DFT results

Formula	Symmetry	System	Theory	Remark	Hole mass (harmonic mean over directions) [m_e]
ScInN2	P3m1	-	PBE	doubtful	0.550
AlGaSb2	Cm	uniaxially strained by +1.2% along [100]	PBE	-	0.111
ScInAl2N4	I-4	-	PBE	doubtful	1.603
Sc3InO6	Cm	-	PBEsol	-	2.717